triclinic Mg1 O4 Sn3 (space group P-1); DFT (PBEsol); cell volume per atom 17.0 Å3/atom
LaCu2InO4 (space group P-1), Sn substituting for In, 1 in 4; r2SCAN meta-GGA; unit-cell parameter a 3.552 Å; unit-cell edge length b 6.071 Å; c 6.191 Å; average distance from the dopant site to its 6 nearest neighbors 2.123 Å; relative change in mean atomic volume -1.367 %
monoclinic Se2 Te2 V1 Zr1 (space group Pm), 2D sheet, 1-layer-thick film; r2SCAN meta-GGA; density of states within about 0.2 eV of the Fermi energy 0.353 states/eV per atom; DOS spin polarization near EF 51.48 %; maximum local spin moment 1.674 μB
trigonal Al2 In1 N2 P1(11-20) (space group P3m1), slab thickness = 5.2 Å; r2SCAN meta-GGA; electron affinity χ 4.43 eV